{"compound": "Pd at the Mo/TiN coincidence phase boundary, (110) plane of Mo against the Ti-terminated (111) plane of TiN", "system": "one solute atom per 0.98 nm², matched at 14:13 surface cells, rotated by 0.8°, TiN strained by 0.2% and -2.7%", "method": "r2SCAN meta-GGA", "remark": "not checked against measurements; an idealized interface, with no sites tried inside the TiN", "ΔE_seg^s, bulk Mo substitutional site → TiN fracture surface (negative if segregation is favored) [eV]": -1.58}
{"compound": "Ir solute atom in the [001]-tilt Σ5 (310) symmetric grain boundary of bcc Mo", "system": "one solute atom per 0.78 nm²", "method": "r2SCAN meta-GGA", "remark": "not checked against measurements", "E(solute at its most stable site on either fracture surface) − E(solute on a substitutional site in bulk Mo) [eV]": -1.13}